Calculated properties

[r²SCAN with HSE06 band edges] stillwellite-type LaSiBO5 (space group P31, #144), point defect V_Si: (2+/0) transition level above the valence band = 1.24 eV, (2+/0) transition level below the conduction band = 5.94 eV, (0/-) acceptor level above the valence band = 2.28 eV, (0/-) acceptor level below the conduction band = 4.89 eV
[DFT (r2SCAN)] Ca5Ni15B4 (10-10) (space group P63/mmc, #194), outermost layer Ca5Ni5B2, subsurface 8 Ni: outward displacement of the outermost B atoms relative to the slab centre = -0.31 Å